DFT results

We ran optB88-vdW//rev-vdW-DF2 on the reaction MoCp(CO)2(NO)* → MoCp(CO)2* + NO* on Mo(321) precovered with 10.8 H per nm² (1.67 nm² cell) (remark: the same calculation in rev-vdW-DF2 missed its lab check on clean surfaces' barriers; a lower path, on which other bonds change too, may exist; the clean surface's value is doubtful) and found that its coverage-induced shift of the transition-state energy from its clean-surface value, both relative to the gas phase is 1.95 eV. We ran r2SCAN on Niᵢ migration in calcium fluoride (space group Fm3̄m) (path: the lowest for long-range travel, charge 0) (remark: not checked against measurements) and found that its lowest principal value of the migration dipole tensor, P_saddle − ⟨P_ground⟩ with the ground state averaged over its orientations (positive when it dilates the lattice) is -7.6 eV, its middle principal value of the elastic dipole difference between the transition state and the orientational average of the ground state, positive for expansion is -5.4 eV and its max. principal value of the migration dipole tensor, transition state minus orientational average of the ground state (> 0 for expansion) is -2.3 eV.